KLuZnSe3 [Cmcm]
functional: r2SCAN meta-GGA
rigidity modulus: 13 GPa
modulus of elasticity: 34 GPa

W3Mn3B4 [Amm2]
functional: r2SCAN meta-GGA
rigidity modulus: 196 GPa
modulus of elasticity: 474 GPa

AsGeSe [Pnna]
functional: r²SCAN+D4
rigidity modulus: 16 GPa
modulus of elasticity: 40 GPa

MnSi2Sm [Cmcm]
functional: r2SCAN meta-GGA
rigidity modulus: 71 GPa
modulus of elasticity: 167 GPa

GeNi8Si7 [P-1]
functional: r2SCAN meta-GGA
rigidity modulus: 89 GPa
modulus of elasticity: 228 GPa

As2SSc6 [C2/m]
functional: r²SCAN+rVV10
rigidity modulus: 54 GPa
modulus of elasticity: 133 GPa

CrO28Ta7Zn8 [P1]
functional: r2SCAN meta-GGA
rigidity modulus: 53 GPa
modulus of elasticity: 139 GPa

Cu16NbO24Sr7 [P1]
functional: r²SCAN+U
rigidity modulus: 28 GPa
modulus of elasticity: 75 GPa